Calculated properties

We ran r2SCAN on an In atom (with a share of the trapped electrons; neighbours O at 2.03, 2.14, 2.29 and 2.37 Å; nearest metal In at 2.76 Å; 2.09 Å from the defect) at an O vacancy (charge 0; the missing O was bonded to 2 In and 2 Zn; nearest metals In at 2.1 Å, In at 2.1 Å, Zn at 2.5 Å, Zn at 2.6 Å and Ga at 3.7 Å) in low-density a-InGaZnO4 (ρ = 5.24 g/cm³) (remark: a learned potential made the glass; includes a lasting rearrangement of the glass) and found that its ns(defect) − ns(no defect) within the same atom's sphere is 0.09.